Calculated properties

Crystal & System & Method & Remark & Result \\
\hline
β-Si$_3$N$_4$ & migration of the P$_{N}$–V$_{N}$ pair, path: the lowest for long-range travel along one line, charge +1 & HSE06 & not checked against measurements & E$_{mig}$ 4.91 eV \\
amorphous MgSiO3 & reaction Si-O + NH3 → Si-NH2 + H-O of one molecule with one Si-O bond, at one 1.56 Å bond picked for a low transition state and for a low product, with the attacked Si bonded to 4 O, and the leaving O to 1 Si and 1 Mg at an angle of 135° to the bond & PBE0-D3(BJ) on r²SCAN+rVV10 geometries & barely checked against measurements; a learned potential made the glass; other bonds change too; probably about 0.2 eV too low, to judge by coupled cluster on molecules; the search is unsure in glasses with a metal; the attacked bond doesn't fully break; a higher saddle may lie on the way & transition state energy E$_{TS}$ (referenced to the free gas and pristine glass) 0.23 eV \\